Q: What does r²SCAN give for ThHfO4 (space group I4_1/a)?
A: The formation enthalpy is -3.92 eV atom⁻¹.

Q: What does r2SCAN+rVV10 give for Si2O3Cl2 (space group C2)?
A: The formation enthalpy is -2.47 eV atom⁻¹.